Computed values

* α-cristobalite SiO2(101) with 4.9 OCH3 per nm², C atom (in C2H6Ga; bonded to 3 H and Ga; one of 2 alike) of reacted GaMe3 (split into C2H6Ga (on O) and C2H6 (with CH3 from the slab, with no bond to the surface)), coverage 0.61 per nm²: HSE06 ΔSCF on r2SCAN+rVV10 geometries (remark: not checked against measurements; other products may be lower) C 1s core-level shift (CLS) referenced to C with 3 H and one Ga as bonded neighbors in the free TMGa molecule -1.32 eV